First-principles data

[PET-MAD-S 1.6 (machine-learned potential)] monoclinic PdPt3Ge4 [Pm]: B_0 = 134 GPa
[evGW0@PBEsol] trigonal CdTiSeO6 [P312], lattice parameters set to CdTiTeO6 values: calculated minimum vertical band gap = 3.514 eV
[GGA-PBEsol] orthorhombic AcBr2I [Cmcm]: low-frequency dielectric constant = 10.4
[DFT-LDA] Ti2Co [I4/mmm]: density of states within about 0.2 eV of the Fermi energy = 0.908 states/eV per atom, average v_F = 2.667 10⁵ m/s, largest single-site spin moment (m_max) = 0.000 μB
[r2SCAN meta-GGA] monoclinic InGa3NAs3 [Pm]: cell length a = 5.426 Å, cell length b = 3.861 Å, lattice constant c = 7.875 Å, density = 5.664 g/cc, mean nearest-neighbor separation = 2.243 Å, conventional-cell β = 90.44 °
[GFN1-xTB (tight binding)] zinc-blende InP, (110) biaxial strain, ε = -1%: strain energy E_s = 1.849 meV/atom, average in-plane stress (tensile positive) = -1.125 GPa
[HSE06 hybrid DFT] orthorhombic Nb2MoAl9 [Fmmm]: density of states within about 0.4 eV of the Fermi energy = 0.267 states/eV per atom, G_VRH = 108.7 GPa, Hill Young's modulus E_H = 259.8 GPa, highest Γ-point phonon frequency of the simulation cell = 400.8 1/cm, Poisson's ratio (Hill) = 0.195, polycrystalline P-wave velocity = 7.801 km s⁻¹
[HSE06 hybrid DFT] tetragonal MoPtNi2 [I-4m2]: B_0 = 275 GPa